Simulation summary

With ωB97X-D3(BJ), we obtain for gaseous RhBr(CO)2⁺ (doublet, cation of: bromodicarbonylrhodium) a rhodium–bromine distance of 2.300 angstrom, a shortest center-to-ligand Rh-C distance of 1.861 angstrom, a maximum centre-to-ligand Rh–C distance of 2.018 angstrom, a θ_min(Br–Rh–C) of 89 °, a maximum Br-Rh-C angle of 160 ° and a carbon–rhodium–carbon angle of 94 °.